Computed values

Task: estimate the GGA-PBEsol result for the point defect Vac_Y⁰ (next to 6 Ga, 1 Pd and 7 Pt) in Y2Pt3PdGa2 [P3m1] (32 atoms per supercell).
Answer: DOS within ~0.4 eV of E_F 0.470 states/eV per atom